First-principles data

YVO4 in I41/amd, +2% biaxial strain in the (100) plane, other dimensions held; r²SCAN; hole mass (harmonic mean over directions) 4.250 m_e; mean in-plane stress, positive in tension 6.633 GPa
hexagonal CaPdO3 in No. 186; AM05; hole mass (harmonic mean over directions) 2.024 m_e
tetragonal LaInOSe2 in No. 129; MGGAC; hole mass (harmonic mean over directions) 0.695 m_e
monoclinic Sr2Ta2O7 in No. 12; r²SCAN (remark: doubtful); hole mass (harmonic mean over directions) 1.721 m_e
rhombohedral B2PAs in No. 160, +2.4% (10-10) biaxial strain; WC; hole mass (harmonic mean over directions) 0.256 m_e
orthorhombic MgZnS2 in No. 26, uniaxial strain ε = -2.4% along [010]; PBEsol+D3(BJ); hole mass (harmonic mean over directions) 0.607 m_e
rhombohedral In6WO12 in No. 148, [1-100], [0001] shear strain component = +1.8%; mBJ (remark: doubtful); hole mass (harmonic mean over directions) 2.474 m_e
triclinic Mg3ZnCd2S4Se2 in No. 1; r²SCAN; hole mass (harmonic mean over directions) 0.589 m_e
As2SO2 in C2; r2SCAN+D3(BJ); hole mass (harmonic mean over directions) 0.940 m_e
orthorhombic Mg2AgBr5 in No. 63; LDA (remark: doubtful); hole mass (harmonic mean over directions) 1.611 m_e
tetragonal KAu2P in No. 122, +1.5% (001) biaxial strain; TPSS (remark: doubtful); hole mass (harmonic mean over directions) 0.300 m_e; energy relative to the unstrained cell 0.921 meV/atom; mean in-plane stress, positive in tension 0.312 GPa
rhombohedral AgGaS2 in No. 166, [11-20], [1-100] shear strain component = +1.5%; PBEsol+D3 (remark: doubtful); hole mass (harmonic mean over directions) 0.573 m_e
trigonal Mg3ZnSeTe3 in No. 156; LDA; hole mass (harmonic mean over directions) 0.335 m_e
cubic NaCaHfNbO6 in No. 216, using the NaSrHfNbO6 cell parameters; GGA-PBEsol (remark: doubtful); hole mass (harmonic mean over directions) 1.462 m_e
BeHg2SSe2 in Cmc21; mBEEF; hole mass (harmonic mean over directions) 0.215 m_e
rhombohedral Ag3TeSe3Br in No. 160; r²SCAN; hole mass (harmonic mean over directions) 0.837 m_e
tetragonal CuPN2 in No. 122; WC; hole mass (harmonic mean over directions) 1.974 m_e
β-cristobalite SiO2 in No. 122, (100) plane strained biaxially by +2.4%, remaining dimensions unchanged; optB88-vdW; hole mass (harmonic mean over directions) 2.270 m_e
orthorhombic CClN in No. 44; r2SCAN+D3(BJ) (remark: doubtful); hole mass (harmonic mean over directions) 1.560 m_e
dimorphite (As4S3), +0.5% (001) biaxial strain; SCAN; hole mass (harmonic mean over directions) 1.795 m_e
Cu2ZnGa2S5 in Cm; r²SCAN; hole mass (harmonic mean over directions) 0.723 m_e
trigonal Ga7AlTe2Se6 in No. 156, uniaxial strain ε = -2% along [1-100]; AK13; hole mass (harmonic mean over directions) 0.342 m_e
NaCa4Ta3O12 in Im-3m; HSE (remark: doubtful); hole mass (harmonic mean over directions) 2.799 m_e
rhombohedral MgCdHg2S4 in No. 160; HLE17; hole mass (harmonic mean over directions) 0.412 m_e